* chalcopyrite CdSiP2: HSE06 valence band complexity factor Nv*K* from HSE06 1.0, minimum effective mass of holes over all directions at the HSE06 level 0.31 m_e, largest principal hole effective mass (HSE06) 0.55 m_e, smallest HSE06 direct gap between the top two valence bands near the band edge 0.20 eV, assured HSE06 complexity factor for holes 0.8, assured HSE06 hole DOS effective mass 0.42 m_e
* AgCu3Ga4Te8 (silver copper gallium telluride) (space group P1): HSE06 valence band complexity factor Nv*K* from HSE06 1.2, minimum effective mass of holes over all directions at the HSE06 level 0.36 m_e, largest principal hole effective mass (HSE06) 0.43 m_e, smallest HSE06 direct gap between the top two valence bands near the band edge 0.03 eV, assured HSE06 complexity factor for holes 1.2, assured HSE06 hole DOS effective mass 0.44 m_e
* Cd2 Hg1 Se2 Te1 (space group Cmc21): HSE06 valence band complexity factor Nv*K* from HSE06 0.9, minimum effective mass of holes over all directions at the HSE06 level 0.57 m_e, largest principal hole effective mass (HSE06) 0.95 m_e, smallest HSE06 direct gap between the top two valence bands near the band edge 0.05 eV, assured HSE06 complexity factor for holes 0.9, assured HSE06 hole DOS effective mass 0.68 m_e
* Ag4 Cd1 Ge2 S7 (space group Cc): HSE06 valence band complexity factor Nv*K* from HSE06 1.9, minimum effective mass of holes over all directions at the HSE06 level 1.02 m_e, largest principal hole effective mass (HSE06) 7.81 m_e, smallest HSE06 direct gap between the top two valence bands near the band edge 0.04 eV, assured HSE06 complexity factor for holes 1.3, assured HSE06 hole DOS effective mass 1.96 m_e